Computed values

BaGdCuTe3 in Cmcm, orthorhombic; HSE; electronic permittivity: 7.69; refractive index: 2.77; birefringence: 0.170; reflectance below the gap: 0.221; electronic polarisability: 30.8 Å³ per formula unit
hexagonal YPdAl; r²SCAN; superconducting temperature at other mu star (0.10): 1.8 K; superconducting temperature at other mu star (0.16): 0.53 K